Calculated properties

Task: estimate the r2SCAN result for the (110) cubic MgPd₂In surface [Fm3̄m, no. 225].
Answer: E_vac − EF 4.35 eV

Task: estimate the r2SCAN+rVV10 result for Na3TlI4 [Cmmm].
Answer: mean atomic volume 35.4 Å³ per atom